Computed values

Within r2SCAN, VTi (Pmmn, #59) is found to have a DOS near EF (about ±0.2 eV) of 1.204 states/eV per atom. Within RPBE, ordered NiGe0.5Si0.5 (P21/m, #11) (biaxial ε∥ = -0.8%, (100) plane) is found to have a DOS near EF (about ±0.2 eV) of 0.324 states/eV per atom and an average in-plane stress (tensile positive) of -1.141 GPa. Within AM05, Mn (Fm-3m, #225) is found to have a DOS near EF (about ±0.2 eV) of 1.421 states/eV per atom, an average vF of 4.155 10⁵ m/s, a G_Hill of 143.9 GPa, a modulus of elasticity (Hill average) of 374.5 GPa, an elastic tensor component C11 of 433.1 GPa and an elastic tensor component C12 of 254.7 GPa. Measurements on Mn (I-43m) find a shear modulus of 80 GPa. Measurements on Mn (α, complex cubic, I-43m) find a Young's modulus of 200 GPa. Within PBEsol, CuFeBC (Amm2, #38) (remark: not the ground state) is found to have a DOS near EF (about ±0.2 eV) of 0.558 states/eV per atom, an average vF of 2.583 10⁵ m/s, a spin polarization around the Fermi energy of -22.34 % and a largest local magnetic moment (spin contribution) of 1.062 Bohr magnetons. Hf2Ti2NbN5 (Cm) was studied in PBE, where its DOS near EF (about ±0.2 eV) equals 0.312 states/eV per atom. Within PBE, Ta2W2Mo (Fmm2) (-2.4% uniaxial strain along [001]) is found to have a DOS near EF (about ±0.2 eV) of 0.544 states/eV per atom. Nb2CN (Pmmn, #59) (uniaxial strain ε = -1% along [001]) was studied in PBEsol, where its DOS near EF (about ±0.2 eV) equals 0.413 states/eV per atom, its ΔE vs. the undeformed cell equals 1.336 meV/atom and its stress along the uniaxial loading direction (positive for tension) equals -3.905 GPa. Within PBEsol, CsCl-type AlCo is found to have a DOS near EF (about ±0.2 eV) of 0.424 states/eV per atom and an average vF of 3.219 10⁵ m/s.